Calculated properties

Crystal & Space group & Case & Theory & Result \\
\hline
monoclinic WCo$_5$ & Pm & - & r²SCAN & electronic DOS in a window of about ±0.4 eV centered on the Fermi energy 0.906 states/eV per atom; spin polarisation in the vicinity of the Fermi level -44.36 % \\
hexagonal Sc$_6$MoAs$_2$ & P$\bar{6}$2m & Ta substituting for Sc (TaSc) (12-fold site), substituted fraction x = 1/18 & r²SCAN & electronic DOS in a window of about ±0.4 eV centered on the Fermi energy 0.672 states/eV per atom \\
Co7Ni5 & Pmm2 & - & r²SCAN & electronic DOS in a window of about ±0.4 eV centered on the Fermi energy 0.968 states/eV per atom; spin polarisation in the vicinity of the Fermi level -73.76 %; highest spin moment of any atom 1.952 Bohr magnetons \\
tetragonal TiTaNb$_2$Co$_8$ & P$\bar{4}$m2 & W substituting for Nb (WNb), substituted fraction x = 1/4 & MS0 & electronic DOS in a window of about ±0.4 eV centered on the Fermi energy 0.870 states/eV per atom; spin polarisation in the vicinity of the Fermi level 29.58 %; highest spin moment of any atom 1.267 Bohr magnetons \\
hexagonal ZrO & P-62m & Pt substituting for Zr (3-fold site), 16.7% Pt & TASK & electronic DOS in a window of about ±0.4 eV centered on the Fermi energy 0.247 states/eV per atom \\
orthorhombic Y$_2$Au$_4$ZnGa$_3$ & C222 & Ni substituting for Au (NiAu) (site 2 of 3), substituted fraction x = 1/12 & GGA-PBEsol & electronic DOS in a window of about ±0.4 eV centered on the Fermi energy 0.502 states/eV per atom \\
rhombohedral Zr$_2$NiIr$_3$ & R$\bar{3}$m & - & HSE & electronic DOS in a window of about ±0.4 eV centered on the Fermi energy 0.734 states/eV per atom \\
triclinic Zr$_3$Pd$_4$Sb$_4$ & P1 & neutral vacant Zr site (VZr) (11-fold site), 33-site supercell & r2SCAN+SOC & electronic DOS in a window of about ±0.4 eV centered on the Fermi energy 0.445 states/eV per atom \\
tetragonal Sr$_2$Ir$_4$SnSb$_3$ & P$\bar{4}$m2 & neutral vacant Sb site (VSb) (4-fold site), 30-site supercell & optB88-vdW & electronic DOS in a window of about ±0.4 eV centered on the Fermi energy 0.633 states/eV per atom \\
Ni4Zn3Ga & Pmma & - & r²SCAN & electronic DOS in a window of about ±0.4 eV centered on the Fermi energy 0.411 states/eV per atom \\
triclinic Sr$_2$Pt$_2$InSn$_3$ & P1 & - & EV93 & electronic DOS in a window of about ±0.4 eV centered on the Fermi energy 0.356 states/eV per atom \\
monoclinic Zr$_7$TaC$_4$N$_4$ & Pm & Mo substituting for Zr (MoZr) (site 3 of 7), substituted fraction x = 1/21 & r²SCAN & electronic DOS in a window of about ±0.4 eV centered on the Fermi energy 0.293 states/eV per atom \\
hexagonal ScZrSnC & P$\bar{6}$m2 & - & TM & electronic DOS in a window of about ±0.4 eV centered on the Fermi energy 0.360 states/eV per atom \\
hexagonal Ni$_2$Cu$_7$ & P$\bar{6}$2m & Pd substituting for Cu (PdCu) (13-fold site), 4.76% Pd substitution & optB88-vdW & electronic DOS in a window of about ±0.4 eV centered on the Fermi energy 0.683 states/eV per atom \\
hexagonal Ni$_2$Cu$_3$Al$_3$ & P$\bar{6}$2m & Ga substituting for Al (GaAl), substituted fraction x = 1/9 & HSE & electronic DOS in a window of about ±0.4 eV centered on the Fermi energy 0.217 states/eV per atom \\
CrB-type niobium monoboride & Cmcm & Mg substituting for Nb (MgNb), substituted fraction x = 1/14 & r²SCAN & electronic DOS in a window of about ±0.4 eV centered on the Fermi energy 0.253 states/eV per atom \\
tetragonal YCoSi & P4/nmm & Hf substituting for Y (HfY), substituted fraction x = 1/8 & SG4 & electronic DOS in a window of about ±0.4 eV centered on the Fermi energy 0.820 states/eV per atom \\
tetragonal Ca$_2$MgPt$_7$P$_3$ & I$\bar{4}$m2 & neutral vacant Pt site (VPt) (site 2 of 4), 26-site supercell & MS-B86bl & electronic DOS in a window of about ±0.4 eV centered on the Fermi energy 0.332 states/eV per atom \\
infinite-layer SrCuO$_2$ & - & Si substituting for Cu (SiCu), substituted fraction x = 1/8 & GGA-PBEsol & electronic DOS in a window of about ±0.4 eV centered on the Fermi energy 0.297 states/eV per atom \\
tetragonal LaIr$_2$Ge & I4$_1$/amd & neutral vacant La site (VLa), 32-site supercell & GGA-PBEsol & electronic DOS in a window of about ±0.4 eV centered on the Fermi energy 0.498 states/eV per atom \\
tetragonal YNiP$_2$ & I$\bar{4}$m2 & As substituting for P (AsP), substituted fraction x = 1/18 & r²SCAN & electronic DOS in a window of about ±0.4 eV centered on the Fermi energy 0.322 states/eV per atom \\
L12 NbRu$_3$ & Pm$\bar{3}$m & Cd substituting for Nb (CdNb), substituted fraction x = 1/8 & r2SCAN+SOC & electronic DOS in a window of about ±0.4 eV centered on the Fermi energy 1.114 states/eV per atom \\
monoclinic Al$_2$AsSb & Cm & - & HISS & electronic DOS in a window of about ±0.4 eV centered on the Fermi energy 0.219 states/eV per atom \\
trigonal Mo$_2$Zn$_9$Al$_3$ & P$\bar{3}$m1 & neutral vacant Mo site (VMo), 42-site supercell & HSE & electronic DOS in a window of about ±0.4 eV centered on the Fermi energy 0.233 states/eV per atom \\